[rev-vdW-DF2] CH3CH2O adsorbed on Rh(111) precovered with 2.5 Me-amd per nm², 1.57 nm² cell, Me-amd: N,N'-dimethylacetamidinate (remark: this method missed its lab check on clean surfaces; the clean surface's cell may differ in width): change in adsorption energy relative to the clean surface (positive = weaker binding) = 0.06 eV